Formula, Case, Functional, Remark, Result
amorphous SiO2 with 4.1 OH per nm², "reaction O-H* + Ru(dmbd)(CO)3 → O-Ru(CO)3(dmbd·H)* (Ru(dmbd)(CO)3 = tricarbonyl(2,3-dimethylbutadiene)ruthenium) at a full inhibitor layer of butylphosphonic acid (bound by BuPO3H2 + OH* → PC4H10O3* + H2O; 3.4 per nm²), 1.45 nm² cell, gas at 10 Pa", transition-state theory on ωB97M-V//r²SCAN+rVV10, "not checked against measurements; from a constrained structure, not a true saddle; one patch of a glass that a learned potential made; the final products' energy is unknown; the slab has a lower form; with estimated vibrations", "log10 of the site-normalised net rate (s⁻¹) at 150 °C, parallel reactions not considered -53.1; log10 of the site-normalised net rate (s⁻¹) at 250 °C, parallel reactions not considered -43.2; log10 of the site-normalised net rate (s⁻¹) at 350 °C, parallel reactions not considered -36.4"
amorphous In-Ga-Zn-O (In:Ga:Zn = 3:1:2), "In atom (neighbours O at 2.11, 2.13, 2.27, 2.30 and 2.34 Å; H at 1.85 Å; nearest metal Zn at 3.05 Å; 1.85 Å from the defect) at an O vacancy holding one H (charge -1; as H on metal; the missing O was bonded to 4 In; nearest metals In at 1.9 Å, In at 2.0 Å, In at 2.3 Å, In at 2.3 Å and Ga at 3.5 Å)", DFT-r2SCAN, "such values missed their lab check, which had only other elements; a learned potential made the glass; metals trap two of the electrons, and in HSE06 such forms are almost never as stable as charge +1", C_Q(¹¹⁵In) 261 MHz; quadrupolar asymmetry parameter η_Q 0.69